First-principles data

## amorphous SiBCN (hydrogen content 8 at.%, cell composition Si<sub>28</sub>B<sub>24</sub>N<sub>54</sub>C<sub>8</sub>H<sub>10</sub>), one H2 molecule, static geometry at the minimum-energy site of one simulation cell, centre 2.39 Å from the closest atom of the guest-free glass, closest contact H···H = 2.31 Å
r²SCAN+rVV10 results
remark: the glass is a bond-switching model; for the intact gas, which may also react with the glass
sum of the net Bader charges of the molecule's atoms: -0.01 e
intramolecular bond length: 0.750 angstrom
maximum host-atom displacement: 0.02 angstrom
strain energy E<sub>strain</sub> of the host glass: 0.00 eV

## β-Si<sub>3</sub>N<sub>4</sub>(0001) (6.0 NH<sub>2</sub>/nm², 6.0 NH/nm²), O atom (in a molecule with no bond to the surface; bonded to H and C; donating an H bond to N) of intact adsorbed acetic acid, 0.67 nm⁻² coverage
r²SCAN+rVV10 results
d(O–H): 1.05 angstrom
d(O–C): 1.32 angstrom
H···N distance of the donated hydrogen bond: 1.57 angstrom
height z (z = 0 at the top heavy atom of the adsorbate-free surface): 1.9 angstrom